DFT results

bare Ru(0001) versus α-cristobalite SiO2(101) with 4.9 NH2 per nm², initial uptake of tricarbonyl(trimethylenemethane)ruthenium with no inhibitor, precursor pressure of 10 Pa by transition-state theory on r²SCAN+rVV10 (no better than guessing on published processes) (remark: this method missed its lab check on sticking probabilities; first steps on ideal surfaces, not a film's selectivity; the limits are for a further step that takes 1 s or no time; the slab has a lower form; this approach missed its lab check on selectivity; uptake on Ru(0001) may be too high; uptake on aminated cristobalite may be too low) → lower limit of log10 of the uptake rate on Ru(0001) over that on aminated cristobalite (150 °C) 12.0, lower limit of log10 of the uptake rate on Ru(0001) over that on aminated cristobalite (250 °C) 10.6, lower limit of log10 of the uptake rate on Ru(0001) over that on aminated cristobalite (350 °C) 9.6, upper limit of log10 of the uptake rate on Ru(0001) over that on aminated cristobalite (150 °C) 15.1, upper limit of log10 of the uptake rate on Ru(0001) over that on aminated cristobalite (250 °C) 14.7, upper limit of log10 of the uptake rate on Ru(0001) over that on aminated cristobalite (350 °C) 12.9